Computed values

We ran RPBE-D3(0) on r2SCAN+rVV10 geometries on a lone HCl molecule on free-standing monolayer h-BN with a 10-atom double-hexagon pore, one H bonded to each of its 8 edge atoms (relaxed defect asymmetric between its two sides, one designated the upper) (remark: r2SCAN+rVV10 missed its lab check on the few such cases measured; partly strain, at r2SCAN+rVV10's lattice constant) and found that its barrier to pass through the sheet from its deepest physisorption well is 0.23 eV.